PbPdYb [P-62m, hexagonal], (10-10) surface plane, 20.3-Å-thick slab / BEEF-vdW / work function: 3.57 eV
Pt6Te7I [R3m, rhombohedral], two solute atoms far from each other / DFT (r2SCAN) / lattice constant a: 8.009 Å / lattice constant c: 37.97 Å / shortest distance between the two I atoms: 5.437 Å
Y6Sb2AsTe3 [P-1, triclinic], neutral Te vacancy defect (site 2 of 2), supercell of 36 atoms / WC / density of states within about 0.4 eV of the Fermi level: 0.408 states/eV per atom
GaAlBe2Si2N6 [P1, triclinic] / DFT-PBEsol / formation energy: -1.23 eV/atom
Hf3ZrCN2 [R3m] / optB88-vdW / density of states within about 0.4 eV of the Fermi level: 0.480 states/eV per atom
MnCa2Br6, neutral Br vacancy defect (next to 3 Ca) in a sheet, supercell of 27 atoms / DFT-PBEsol / computed widest gap near the Fermi level: 1.753 eV / computed gap between filled and empty levels: 0.083 eV
Au6PdMg [I4/mmm, tetragonal], (100) surface plane, 6.0-Å-thick slab / PET-OMAD-S (machine-learned potential) / surface energy: 1.34 J/m2
Hf3CdMg2N6 [P31m, trigonal] / hybrid DFT (HSE06) / volume: 12.8 Å³/atom
Ni6Zn2N [Fm-3m] / PET-OMat-S (machine-learned potential) / formation energy: -0.20 eV/atom
VTi3O6 [Pm, monoclinic], neutral O vacancy defect (site 6 of 6), 30-atom simulation cell, with respect to the elemental phases / DFT (r2SCAN) (remark: doubtful: it includes the strain energy of another functional's geometry) / formation energy: 5.91 eV
Ta2AuAgS6 [C2/m, monoclinic] / DFT (r2SCAN) / mean distance from Ag to its 2 nearest neighbours: 2.488 Å / mean distance from Au to its 2 nearest neighbours: 2.332 Å
SnHfSe4, sheet / DFT (r2SCAN) / computed band gap: 0.00 eV
Cd2EuSb2 [P-3m1, trigonal], neutral Cd self-interstitial, supercell of 30 atoms / DFT-PBEsol / spin polarisation near the Fermi level: 82.74 % / net spin moment of the cell: 42.1 μB / largest spin moment on one atom: 6.888 μB
Mg3N2 (magnesium nitride) [R-3c, rhombohedral], (11-20) surface plane, 5.4-Å-thick slab / DFT-PBEsol / ionization potential: 2.95 eV
Sb2AsS2 [C2/m, monoclinic], Mo-for-Sb substitution (3-fold site), 1-in-12 replacement / DFT (LDA) (remark: doubtful: it includes the strain energy of another functional's geometry) / substitution energy: 1.87 eV
Mg2Pd8Zn [P4/mmm], Pt substituting for Pd (site 1 of 3), 1 in 32 / PET-OMAD-S (machine-learned potential) / substitution energy: -0.17 eV
Sn2In6AgAu7 [Pmm2, orthorhombic], Zn-for-Sn substitution (next to 2 Ag and 5 Au), 1-in-4 replacement / DFT-PBEsol / density of states within about 0.4 eV of the Fermi level: 0.312 states/eV per atom
Y5LaAs6 [C2/m, monoclinic] / DFT (r2SCAN) / density of states within about 0.4 eV of the Fermi level: 0.085 states/eV per atom
Ti5NbO12 [C2/m, monoclinic], neutral O vacancy defect (site 4 of 5), supercell of 36 atoms / HISS / density of states within about 0.4 eV of the Fermi level: 0.271 states/eV per atom
HfPt2S6 [R-3] / HSE06+D3 / computed band gap: 2.28 eV
Rh4MnHf5 [P4/mmm, tetragonal], (110) surface plane, 6.8-Å-thick slab / DFT-PBEsol (remark: doubtful) / density of states within about 0.2 eV of the Fermi level: 0.901 states/eV per atom / spin polarisation near the Fermi level: -17.75 %
TaPt3Se8 [P-3m1], Cl substituting for Se (site 2 of 4), 1 in 24 / OFR2 / density of states within about 0.4 eV of the Fermi level: 0.356 states/eV per atom
Pb7MgSe8 [C2/m, monoclinic] / PET-OMat-S (machine-learned potential) / shear modulus (Hill average): 22.71 GPa / Young's modulus (Hill average): 58.00 GPa / Poisson's ratio (Hill average): 0.277
AlV6Ge [Pm-3, cubic], Pb-for-Ge substitution, 1-in-4 replacement / MACE-MPA-0 (machine-learned potential) / substitution energy: 2.30 eV